Computed values

crystal  space group  case  method  surface energy [J/m2]
Al4GeO8  C2/m  (001) surface, 15.1 Å film  GGA-PBEsol  1.64